DFT results

According to DFT (PBEsol), Al3Ga3P2As4 (P3m1) (+1.12% shear strain between [1-100] and [0001]) (remark: doubtful) has a conduction-band effective mass of 0.10 m₀.
According to DFT (r2SCAN), NbPb2AlO6 (Pmm2) (remark: doubtful) has a conduction-band effective mass of 1.00 m₀.
At the GFN1-xTB (tight binding) level, SnSi4C5 (P3m1) (+3% uniaxial strain along [1-100]) shows a conduction-band effective mass of 0.74 m₀.
At the DFT (PBEsol) level, NbTaAg2O6 (R3) (+2.4% biaxial strain in the (11-20) plane) shows a conduction-band effective mass of 0.56 m₀.
At the DFT (LDA) level, Al4Te2SeS (P3m1) (on the lattice of Ga4Te2SeS) shows a conduction-band effective mass of 0.39 m₀.
At the DFT (r2SCAN) level, Na3VO4 (I-42m) (on the lattice of Ag3VO4) shows a conduction-band effective mass of 2.61 m₀.
At the DFT (PBE) level, Ti3SrBa2O9 (Cmmm) (-1.5% uniaxial strain along [001]) shows a conduction-band effective mass of 0.60 m₀.
At the WC level, Y2GeSiO7 (Cm) (+2% uniaxial strain along [001]) shows a conduction-band effective mass of 0.47 m₀.